Computed values

Formula & Space group & Theory & Remark & Top optical phonon [cm⁻¹] \\
\hline
Ga$_{6}$InSb$_{7}$ & R3m & PET-MAD-S 1.6 (machine-learned potential) & without LO-TO splitting & 222 \\